Calculated properties

compound & space group & theory & result \\
\hline
Nb2W3 & I4/mmm, tetragonal & r²SCAN & Re εr at 633 nm wavelength -2.9; absorptive part ε2 of the complex permittivity for 633 nm light 25 \\
Sr3Pd2Ga4 & C2/m & r²SCAN & unscreened Drude plasma frequency ħω_p 4.08 eV; lowest bare plasma energy over all polarisations 2.84 eV; lowest plasmon energy ħω_pl 11.20 eV; −ε1/ε2 at 633 nm 1.1; solar energy absorption of an opaque layer 36 %; T_vis of a 10 nm film 45 % \\
ErCdGa & P-62m, hexagonal & r²SCAN & absorptive part ε2 of the interband dielectric function averaged from 800 to 2500 nm 33 \\
Zr2NbIn & P4/mmm, tetragonal & r²SCAN & 5p orbital population per In atom (occupied states) 2.3; occupied In 5p band centre relative to EF -2.17 eV \\
GaNb3O9 & Pmc21 & r2SCAN shifted to the HSE06 gap & refractive index extrapolated to infinite wavelength 2.21; ε_inf 4.90; optical constant n at 589 nm 2.28; birefringence Δn at long wavelengths 0.100; double refraction for 589 nm light 0.117; Abbe no. 23 \\
Rb3GaS3 & C2/m, monoclinic & r2SCAN+rVV10 & Vzz(Ga) 6.33 ×10²¹ V/m²; quadrupole asymmetry parameter for gallium 0.61; size of the Ga NMR quadrupolar coupling CQ 26.2 MHz; frequency of the uppermost Ga NQR line 13.9 MHz \\
BaPb(SO4)2 & Pmc21, orthorhombic & r²SCAN & effective mass of electrons 1.10 m0 \\
Cd2AsCl2 & P21/c, monoclinic & r2SCAN+rVV10 & modulus of rigidity 15.1 GPa; Young modulus 40.3 GPa; ν 0.33; density 4.83 g/cc; bulk modulus 39.3 GPa; universal elastic anisotropy index 0.59 \\